Computed values

Task: estimate the r²SCAN-D4//PBE0-D3(BJ) result for gaseous [NiBr2]2 (remark: a ground state's spin is unsure).
Answer: energy of the quintet relative to the singlet 3.4 kJ/mol

Q: What does PBE0-D3(BJ) give for gaseous Co(OAc)3?
A: The energy of the quintet relative to the singlet is 34.5 kJ/mol and the triplet energy relative to the singlet state is 38.1 kJ/mol.